{"formula": "A15 GaV3", "sg": "Pm-3n, #223", "case": "biaxially strained by +3% in the (001) plane, cell otherwise fixed", "xc": "HSE06 hybrid DFT", "remark": "without LO-TO splitting", "highest Γ-point phonon frequency [cm⁻¹]": 245}
{"formula": "Al5P4As", "sg": "I-4m2", "case": "at 1 GPa", "xc": "DFT (PBEsol)", "remark": "without LO-TO splitting", "highest Γ-point phonon frequency [cm⁻¹]": 472}
{"formula": "tetragonal Al2In2SbAs3", "sg": "P-4m2, #115", "xc": "DFT-LDA", "remark": "without LO-TO splitting", "highest Γ-point phonon frequency [cm⁻¹]": 354}
{"formula": "cubic NbGaSr2O6", "sg": "Fm-3m, #225", "xc": "DFT (PBEsol)", "remark": "without LO-TO splitting", "highest Γ-point phonon frequency [cm⁻¹]": 841}